crystal	symmetry	theory	remark	result	measured
Cs2MnBrCl4	P4/mmm	r2SCAN+U	-	largest atomic magnetic moment 3.76 Bohr magnetons; magnetic polarization J 0.00 T; ferromagnetic stabilization energy relative to the lowest competing magnetic order -54 meV per magnetic atom	-
Ca2Er6P7	Fm-3m, No. 225	DFT (r2SCAN)	4f moments left out	largest atomic magnetic moment 0.02 Bohr magnetons; magnetic polarization J 0.03 T; absolute DOS spin polarization at E_F 55 %	-
Lu12Ni5Al2	Imm2, No. 44	DFT (r2SCAN)	-	largest atomic magnetic moment 0.13 Bohr magnetons; magnetic polarization J 0.03 T; absolute DOS spin polarization at E_F 6 %; ferromagnetic stabilization energy relative to the lowest competing magnetic order 6 meV per magnetic atom	-
Ruddlesden-Popper La2CoO4	I4/mmm, No. 139	r2SCAN+U	-	largest atomic magnetic moment 2.44 Bohr magnetons; magnetic polarization J 0.00 T; ferromagnetic stabilization energy relative to the lowest competing magnetic order -141 meV per magnetic atom	La2CoO4 (Cmce): ordered moment 2.9 μB (for Co)